Computed values

* gas-phase reaction ZnBr2 + H2S → ZnBr(SH) + HBr: PBE0-D3(BJ) (remark: not checked against measurements) reaction enthalpy at 298 K 45.0 kJ/mol, reaction entropy at 298 K and 1 bar 12 J/(mol K)
* the gas-phase reaction Li(hfac) + H2O → Li(OH) + Hhfac, hfac: hexafluoroacetylacetonato: ωB97M(2)//PBE0-D3(BJ) (remark: not checked against measurements) reaction enthalpy at 298 K 179.0 kJ/mol
* the gas-phase reaction Si(CH3)3(N(CH3)2) + Si(O)(OSiH3)3 → Si(CH3)3(N(CH2)(CH3)) + Si(OH)(OSiH3)3, second reactant: a molecular model of a non-bridging oxygen, which is an Si-O radical; surface modeled: silica: PBE0-D3(BJ)//ωB97X-D3(BJ) (remark: not checked against measurements) reaction enthalpy at 298 K -129.4 kJ/mol
* the gas-phase silylation SiHCl3 + SiH4 → SiH3SiHCl2 + HCl: CCSD(T)//ωB97X-D3(BJ) (remark: not checked against measurements) reaction enthalpy at 298 K 96.0 kJ/mol
* gas-phase reaction HN(CH3)2 + SiF(OSiH3)3 → HF + Si(OSiH3)3(N(CH3)2), second reactant: a molecular model of a fluoride; surface modeled: silica: PBE0-D3(BJ)//ωB97X-D3(BJ) (remark: not checked against measurements) reaction enthalpy at 298 K 73.6 kJ/mol
* the gas-phase reaction SiH2(NEt2)2 → Si(NEt2)2 + H2: ωB97M(2)//PBE0-D3(BJ) reaction enthalpy at 298 K 137.7 kJ/mol
* the gas-phase reaction In(OiPr)3 → In(OH)(OiPr)2 + propene: CCSD(T)//PBE0-D3(BJ) (remark: not checked against measurements) reaction enthalpy at 298 K 61.5 kJ/mol
* gas-phase reaction Nb(CH3O)5 → Nb(CH3O)4 + CH3O: ωB97M(2)//PBE0-D3(BJ) (remark: not checked against measurements) reaction enthalpy at 298 K 385.5 kJ/mol